{"formula": "WCl5 adsorbed on 4H-SiC(0001), with one OH on each top Si atom", "case": "coverage 1.02 per nm², intact", "xc": "r²SCAN+rVV10", "remark": "an idealized termination", "net QTAIM charge of the adsorbate [e]": 0.01, "vacuum-level change caused by the adsorbate [eV]": 0.12, "magnitude of the net Hirshfeld spin moment on the adsorbate [μ_B]": 1.00}
{"formula": "NH₃ adsorbed on a bare anatase TiO₂(001) slab", "case": "molecular adsorption, coverage 0.78 nm⁻²", "xc": "r²SCAN+rVV10", "remark": "the real surface's reconstruction is left out; a bond of the surface opens", "net QTAIM charge of the adsorbate [e]": 0.13, "vacuum-level change caused by the adsorbate [eV]": -0.14}
{"formula": "CF2C(O)CHC(CF3)O adsorbed on Al-terminated θ-CuAl2(001)", "xc": "rev-vdW-DF2", "net atoms-in-molecules (AIM) charge of the adsorbate [e]": -3.34, "work function change upon adsorption at one adsorbate per 1.83 nm² [eV]": 0.51, "highest harmonic wavenumber of the adsorbate [cm-1]": 3017}
{"formula": "CH₂NC(CH₃)NC adsorbed on the Ir(111) surface", "xc": "rev-vdW-DF2", "net atoms-in-molecules (AIM) charge of the adsorbate [e]": -0.51, "work function change upon adsorption at one adsorbate per 1.03 nm² [eV]": -0.90, "highest harmonic wavenumber of the adsorbate [cm-1]": 3067}